DFT results

CH2CO on Mo(110)
functional: r2SCAN+rVV10//rev-vdW-DF2
remark: the same calculation in rev-vdW-DF2 missed its lab check on binding energies
harmonic free energy of adsorption at 10 Pa (200 °C): -1.72 eV
harmonic free energy of adsorption at 10 Pa (300 °C): -1.44 eV
harmonic free energy of adsorption at 10 Pa (400 °C): -1.17 eV

RuOF3 on Ru(0001)
functional: rev-vdW-DF2
remark: this method missed its lab check on binding energies
harmonic free energy of adsorption at 10 Pa (200 °C): -3.05 eV
harmonic free energy of adsorption at 10 Pa (300 °C): -2.75 eV
harmonic free energy of adsorption at 10 Pa (400 °C): -2.46 eV

SiHF3 adsorbed on Si-terminated hexagonal MoSi2(10-11)
functional: rev-vdW-DF2
remark: this method missed its lab check on binding energies
harmonic free energy of adsorption at 10 Pa (200 °C): 0.86 eV
harmonic free energy of adsorption at 10 Pa (300 °C): 1.07 eV
harmonic free energy of adsorption at 10 Pa (400 °C): 1.28 eV